Computed values

[PBEsol] RP-structured Sr4Ti3O10, (001) film at 0% biaxial strain, space group Cmce (remark: not checked against measurements): lowest zone-center optical phonon frequency of the 34-atom cell without LO-TO splitting = 33 cm-1, Gamma-point frequency of the top optical branch (34-atom cell, nonanalytic term omitted) = 816 cm-1
[PBEsol] perovskite SrZrO3, (001) film at -3% biaxial strain, space group P21/m (remark: not checked against measurements): lowest zone-center optical phonon frequency of the 20-atom cell without LO-TO splitting = 73 cm-1, Gamma-point frequency of the top optical branch (20-atom cell, nonanalytic term omitted) = 816 cm-1
[PBEsol] anatase TiO2 supercell of 16 formula units with 1 Ga substituting for Ti and 1 Cl for O, lowest-energy configuration found, zero stress, space group P1 (remark: not checked against measurements): lowest zone-center optical phonon frequency of the 48-atom cell without LO-TO splitting = 64 cm-1, Gamma-point frequency of the top optical branch (48-atom cell, nonanalytic term omitted) = 836 cm-1
[PBEsol] SrHfO3 in its perovskite form, stress-free Pnma structure (remark: not checked against measurements): lowest zone-center optical phonon frequency of the 20-atom cell without LO-TO splitting = 84 cm-1, Gamma-point frequency of the top optical branch (20-atom cell, nonanalytic term omitted) = 809 cm-1
[PBEsol] rutile TiO2 with 1 Al for Ti and 1 Ta for Ti in 8 formula units, lowest arrangement found, (110) film clamped to the lattice of RuO2, space group Cm (remark: not checked against measurements; for one orientation of the dopants): lowest zone-center optical phonon frequency of the 24-atom cell without LO-TO splitting = 58 cm-1, Gamma-point frequency of the top optical branch (24-atom cell, nonanalytic term omitted) = 846 cm-1
[PBEsol] rutile phase of TiO2, epitaxial (101) film, -3% in-plane biaxial strain, P21/c symmetry (remark: not checked against measurements): lowest zone-center optical phonon frequency of the 24-atom cell without LO-TO splitting = 49 cm-1, Gamma-point frequency of the top optical branch (24-atom cell, nonanalytic term omitted) = 842 cm-1
[PBEsol] Ruddlesden-Popper Ca2ZrO4, (001) film at +2% biaxial strain, space group Pbca (remark: not checked against measurements): lowest zone-center optical phonon frequency of the 28-atom cell without LO-TO splitting = 79 cm-1, Gamma-point frequency of the top optical branch (28-atom cell, nonanalytic term omitted) = 689 cm-1
[PBEsol] rutile TiO2 with 3 Ga for Ti and 3 Ta for Ti in 8 formula units, one quasi-random cell, stress-free, space group Imm2 (remark: not checked against measurements; its symmetry isn't settled): lowest zone-center optical phonon frequency of the 24-atom cell without LO-TO splitting = 9 cm-1, Gamma-point frequency of the top optical branch (24-atom cell, nonanalytic term omitted) = 857 cm-1
[PBEsol] anatase TiO2 with 1 Y for Ti and 1 V for Ti in 8 formula units, lowest arrangement found, stress-free, space group Cm (remark: not checked against measurements; functionals give different space groups): lowest zone-center optical phonon frequency of the 24-atom cell without LO-TO splitting = 30 cm-1, Gamma-point frequency of the top optical branch (24-atom cell, nonanalytic term omitted) = 845 cm-1
[PBEsol] perovskite CaTiO3, (110) film clamped to the lattice of SrRuO3, space group Pna21 (remark: not checked against measurements): lowest zone-center optical phonon frequency of the 20-atom cell without LO-TO splitting = 94 cm-1, Gamma-point frequency of the top optical branch (20-atom cell, nonanalytic term omitted) = 778 cm-1
[PBEsol] perovskite-phase SrTiO3 with Ta occupying 1 of the Ti sites and N occupying 1 of the O sites in 8 formula units, lowest-energy configuration found, zero stress, space group P1 (remark: not checked against measurements): lowest zone-center optical phonon frequency of the 40-atom cell without LO-TO splitting = 40 cm-1, Gamma-point frequency of the top optical branch (40-atom cell, nonanalytic term omitted) = 924 cm-1
[PBEsol] TiO2 in the rutile structure with Al on 2 of the Ti sites and 1 O site left vacant in 8 formula units, single stress-free SQS cell, Cm (remark: not checked against measurements): lowest zone-center optical phonon frequency of the 23-atom cell without LO-TO splitting = 83 cm-1, Gamma-point frequency of the top optical branch (23-atom cell, nonanalytic term omitted) = 851 cm-1
[PBEsol] TiO2 in the rutile structure with Y on 2 of the Ti sites and 1 O site left vacant in 8 formula units, most energetically favorable configuration examined, (101) film epitaxially constrained to the RuO2 lattice, symmetry P1 (remark: not checked against measurements; the rutile cell is partly reconstructed): lowest zone-center optical phonon frequency of the 23-atom cell without LO-TO splitting = 85 cm-1, Gamma-point frequency of the top optical branch (23-atom cell, nonanalytic term omitted) = 846 cm-1
[PBEsol] rutile TiO2 codoped with 1 La_Ti and 1 F_O per 8 f.u., lowest-energy configuration found, zero stress, space group P1 (remark: not checked against measurements; the rutile cell is partly reconstructed): lowest zone-center optical phonon frequency of the 24-atom cell without LO-TO splitting = 79 cm-1, Gamma-point frequency of the top optical branch (24-atom cell, nonanalytic term omitted) = 816 cm-1
[PBEsol] SrTiO3 in its perovskite form, epitaxial (001) film, -3% in-plane biaxial strain, I4cm symmetry (remark: not checked against measurements): lowest zone-center optical phonon frequency of the 20-atom cell without LO-TO splitting = 107 cm-1, Gamma-point frequency of the top optical branch (20-atom cell, nonanalytic term omitted) = 846 cm-1
[PBEsol] CaTiO3 in its perovskite form, stress-free Pnma structure (remark: not checked against measurements; its symmetry isn't settled): lowest zone-center optical phonon frequency of the 20-atom cell without LO-TO splitting = 8 cm-1, Gamma-point frequency of the top optical branch (20-atom cell, nonanalytic term omitted) = 797 cm-1